First-principles data

Formula, Case, Method, Remark, ⁷¹Ga quadrupolar coupling constant C_Q [MHz]
amorphous InGaZnO4 with a low mass density of 5.24 g cm⁻³, "Ga atom (bonded to 4 O; 3.92 Å from the defect) at an O vacancy holding one H (charge +1; as H on metal; the missing O was bonded to 2 In and 2 Zn; nearest metals In at 2.0 Å, Zn at 2.2 Å, In at 2.2 Å, Zn at 2.3 Å and Ga at 3.4 Å)", HSE06 on r²SCAN geometries, such values missed their lab check; a learned potential made the glass, 19.7